r2SCAN run on PtAl₂ [Fm-3m], argon trapped by the aluminum vacancy (remark: not checked against measurements; the lowest interstitial has a host atom off its site, which may take a high barrier to reach; in the undisturbed crystal it would dissolve less, bind to vacancies much more strongly and perhaps move faster) finished: log₁₀(N_vac/N_host) for a trapped Ar fraction of 0.5 at T = 100 °C = -14.6, log₁₀(N_vac/N_host) for a trapped Ar fraction of 0.5 at T = 400 °C = -7.8, log₁₀(N_vac/N_host) for a trapped Ar fraction of 0.5 at T = 800 °C = -4.6